{"formula": "Nb3Au", "sg": "P4/mmm, No. 123", "case": "(110) slab, d_slab = 9.5 Å", "xc": "r2SCAN", "remark": "doubtful", "DOS near EF (about ±0.2 eV) [states/eV per atom]": 0.961}
{"formula": "BaMg2Ag2Ga2", "sg": "R-3m, No. 166", "case": "(10-11) slab, d_slab = 11.6 Å", "xc": "HISS", "remark": "doubtful", "DOS near EF (about ±0.2 eV) [states/eV per atom]": 0.328}